{"compound": "HfZrN2", "space_group": "P4/mmm", "method": "SevenNet-0 (machine-learned potential)", "remark": "without LO-TO splitting", "ω_max(Γ) [1/cm]": 370}
{"compound": "ordered Si2.5Ge0.5N4", "space_group": "Pm, no. 6", "system": "+0.75% isotropic strain within the (001) plane", "method": "SevenNet-l3i5+D3(BJ) (machine-learned potential)", "V/N [Å³/atom]": 10.8}